Simulation summary

Formula	Case	Theory	Remark	Length of the C–O bond [Å]	Distance from adsorbate C to the bonded surface Hf atom [Å]	Vertical position with respect to the top non-H surface atom prior to adsorption [Å]
fluorinated monoclinic HfO2(001), with 7.6 bridging F per nm²	C atom (bonded to O, and to Hf of the surface) of intact adsorbed CO, coverage 0.95 per nm²	r²SCAN+rVV10	one of several forms of this termination; the surface is metastable, as it has a lower form	1.12	2.51	1.2